1. rhombohedral ordered TiW0.5Mo0.5C2 (space group No. 160): PET-OMat-S (machine-learned potential) volume 10.3 Å3/atom
2. trigonal Ti6Ge2Si (space group No. 157): DFT (r2SCAN) electronic DOS in a window of about ±0.4 eV centered on the Fermi energy 0.630 states/eV per atom